Simulation summary

According to RPBE//r²SCAN+rVV10, the etch reaction HfF4(s) + HBr(g) → HfF3Br(g) + HF(g) of HfF4 (bulk) in C2/c (remark: only r2SCAN+rVV10 has a lab check's verdict) has an overall reaction energy per atom removed of 0.70 eV.